First-principles data

r²SCAN gives Ba2CaO2Cl2 (I4/mmm) a DOS effective mass md* of the conduction band of 0.55 mₑ, an electron effective density of states (Nc) at 300 K of 1e+19 cm^-3, an energy separation between the two lowest conduction bands of 0.44 eV, a hole mass of 1.5 mₑ, a valence-band density-of-states effective mass of 5.0 mₑ and an effective DOS Nv (T = 300 K) of 2.8e+20 cm^-3.
r²SCAN gives the sodium lead plutonium sulfide Na2PbPuS4 (P2/m) a DOS effective mass md* of the conduction band of 4.9 mₑ, an electron effective density of states (Nc) at 300 K of 2.7e+20 cm^-3, an E(next same-spin CB) − E(lowest CB) of 0.03 eV, a hole mass of 1.1 mₑ, a valence-band density-of-states effective mass of 2.0 mₑ and an effective DOS Nv (T = 300 K) of 6.9e+19 cm^-3.
r²SCAN predicts that Ho3CuSiSe7 (P63) has a DOS effective mass md* of the conduction band of 1.1 mₑ, an electron effective density of states (Nc) at 300 K of 3e+19 cm^-3, an energy separation between the two lowest conduction bands of 0.42 eV, a hole mass of 1.0 mₑ, a valence-band density-of-states effective mass of 1.8 mₑ and an effective DOS Nv (T = 300 K) of 6e+19 cm^-3.
r2SCAN+rVV10 gives TlPbSeCl (R3m) a DOS effective mass md* of the conduction band of 1.1 mₑ, an electron effective density of states (Nc) at 300 K of 2.7e+19 cm^-3, an energy separation between the two lowest conduction bands of 2.01 eV, a hole mass of 0.40 mₑ, a valence-band density-of-states effective mass of 0.39 mₑ and an effective DOS Nv (T = 300 K) of 6.2e+18 cm^-3.
r2SCAN+rVV10 gives Cs2OsCl4F2 (I4/mmm) a DOS effective mass md* of the conduction band of 22 mₑ, an electron effective density of states (Nc) at 300 K of 2.6e+21 cm^-3, an E(next same-spin CB) − E(lowest CB) of 0.00 eV, a hole mass of 2.5 mₑ, a valence-band density-of-states effective mass of 3.5 mₑ and an effective DOS Nv (T = 300 K) of 1.6e+20 cm^-3.
r2SCAN+rVV10 predicts that the rubidium plutonium telluride RbPuTe2 (P63/mmc) has a DOS effective mass md* of the conduction band of 14 mₑ, an electron effective density of states (Nc) at 300 K of 1.3e+21 cm^-3, an E(next same-spin CB) − E(lowest CB) of 0.00 eV, an exchange splitting between the conduction band minima of the two spin channels of 1.20 eV, a hole mass of 0.42 mₑ and a valence-band density-of-states effective mass of 0.55 mₑ.
r²SCAN predicts that CsNaSiH6 (P312) has a DOS effective mass md* of the conduction band of 0.46 mₑ, an electron effective density of states (Nc) at 300 K of 7.9e+18 cm^-3, an energy separation between the two lowest conduction bands of 1.55 eV, a hole mass of 2.1 mₑ, a valence-band density-of-states effective mass of 3.2 mₑ and an effective DOS Nv (T = 300 K) of 1.5e+20 cm^-3.
r²SCAN predicts that BaCa6O(PO4)4 (R-3m) has a DOS effective mass md* of the conduction band of 0.63 mₑ, an electron effective density of states (Nc) at 300 K of 1.3e+19 cm^-3, an energy separation between the two lowest conduction bands of 0.97 eV, a hole mass of 15 mₑ, a valence-band density-of-states effective mass of 26 mₑ and an effective DOS Nv (T = 300 K) of 3.3e+21 cm^-3.
r2SCAN+U gives Ca2MnCr2O8·2H2O (P-1) a DOS effective mass md* of the conduction band of 13 mₑ, an electron effective density of states (Nc) at 300 K of 1.2e+21 cm^-3, an E(next same-spin CB) − E(lowest CB) of 0.02 eV, a hole mass of 13 mₑ, a valence-band density-of-states effective mass of 15 mₑ and an effective DOS Nv (T = 300 K) of 1.5e+21 cm^-3.
r²SCAN predicts that YAg(SO4)2 (R-3) has a DOS effective mass md* of the conduction band of 0.74 mₑ, an electron effective density of states (Nc) at 300 K of 1.6e+19 cm^-3, an energy separation between the two lowest conduction bands of 1.91 eV, a hole mass of 10 mₑ, a valence-band density-of-states effective mass of 22 mₑ and an effective DOS Nv (T = 300 K) of 2.5e+21 cm^-3.
r2SCAN+U gives the thallium cobalt protactinium oxide Tl3Co2PaO6 (C2/m) a DOS effective mass md* of the conduction band of 1.3 mₑ, an electron effective density of states (Nc) at 300 K of 3.9e+19 cm^-3, an E(next same-spin CB) − E(lowest CB) of 0.17 eV, a hole mass of 1.3 mₑ, a valence-band density-of-states effective mass of 1.8 mₑ and an effective DOS Nv (T = 300 K) of 6.2e+19 cm^-3.
r2SCAN+rVV10 predicts that C10H7ClN4 (P-1) has a DOS effective mass md* of the conduction band of 5.2 mₑ, an electron effective density of states (Nc) at 300 K of 3e+20 cm^-3, an energy separation between the two lowest conduction bands of 0.04 eV, a hole mass of 5.1 mₑ, a valence-band density-of-states effective mass of 6.1 mₑ and an effective DOS Nv (T = 300 K) of 3.8e+20 cm^-3.